First-principles data

WNbSe4 (P-6m2, hexagonal) by PBE+D3(BJ) → formation enthalpy -0.69 eV/atom
FeCuNa2F6 (P21/c, monoclinic) by PBE+U → formation enthalpy -2.53 eV/atom
AlLi3 (I4/mmm, tetragonal) by DFT (PBE) → formation enthalpy -0.09 eV/atom
Ta2LiNaO6 (P4/mmm, tetragonal) by DFT (PBEsol) → formation enthalpy -2.67 eV/atom
AlGa3Sb4 (Cm) by DFT-LDA → formation enthalpy -0.11 eV/atom
Sn2Cs2Cl3Br3 (Pmmm, orthorhombic) by r2SCAN meta-GGA (remark: doubtful: it includes the strain energy of another functional's geometry) → formation enthalpy -1.54 eV/atom
Ga2CdS4 (Cccm, orthorhombic) by DFT (PBEsol) → formation enthalpy -0.56 eV/atom
NiPdGeSi (Pmn21, orthorhombic) by PET-OMat-S (machine-learned potential) → formation enthalpy -0.39 eV/atom
Ti2N2O (Cmc21, orthorhombic) by DFT (PBEsol) → formation enthalpy -1.87 eV/atom
Ga2InSbAs2 (P3m1, trigonal) by MACE-MPA-0 (machine-learned potential) → formation enthalpy -0.22 eV/atom
Fe6SmAs3P (P-6m2, hexagonal) by DFT (PBE) → formation enthalpy -0.42 eV/atom
VTi3Si4 (Pmmm, orthorhombic) by DFT (PBEsol) → formation enthalpy -0.55 eV/atom